DFT results

When trigonal Ni4Ag5Sn3 intermetallic [No. 156] is calculated with PW91, the mean density of states in a window of roughly ±0.4 eV centred on EF is 0.515 states/eV per atom.

When orthorhombic SnGeSi [No. 25] (-1.5% uniaxial strain parallel to [001]) is calculated with SCAN, the mean density of states in a window of roughly ±0.4 eV centred on EF is 0.077 states/eV per atom, the E(ε) − E(0) is 1.424 meV per atom and the σ_uniaxial (tensile > 0) is -1.217 GPa.

We ran GFN1-xTB (tight binding) on monoclinic Ge8Si7C [No. 8] (-2.4% uniaxial strain parallel to [001]) and found that its mean density of states in a window of roughly ±0.4 eV centred on EF is 0.093 states/eV per atom, its E(ε) − E(0) is 4.330 meV per atom and its σ_uniaxial (tensile > 0) is -2.626 GPa.

We ran LAK on trigonal titanium tantalum niobium nitride (TiTa2Nb3N6) [No. 156] and found that its mean density of states in a window of roughly ±0.4 eV centred on EF is 0.273 states/eV per atom.

When monoclinic hafnium zirconium niobium nitride (HfZr4NbN6) [No. 8] is calculated with DFT-PBEsol, the mean density of states in a window of roughly ±0.4 eV centred on EF is 0.345 states/eV per atom.

When rhombohedral SiSn [No. 160] is calculated with revTPSS, the mean density of states in a window of roughly ±0.4 eV centred on EF is 0.153 states/eV per atom.

We ran DFT-PBEsol on MoGeSi [P4mm] and found that its mean density of states in a window of roughly ±0.4 eV centred on EF is 0.170 states/eV per atom.

We ran DFT (LDA) on tetragonal titanium vanadium oxide (TiVO4) [No. 113] ((001)-plane biaxial strain: +1.5%) and found that its mean density of states in a window of roughly ±0.4 eV centred on EF is 0.437 states/eV per atom, its spin polarization around the Fermi energy is 61.77 % and its maximum local spin moment is 0.759 μB.